Simulation summary

## α-quartz SiO2, (C_Si–F_O) defect complex, μ_tot(q = +1) = 0 μB, μ_tot(q = 0) = 1 μB, q = 0 in a metastable atomic configuration
r2SCAN meta-GGA results
configuration-coordinate difference ΔQ between the q = +1 and q = 0 equilibrium geometries: 2.64 amu^½ Å
max. atomic displacement, +1/0: 0.21 Å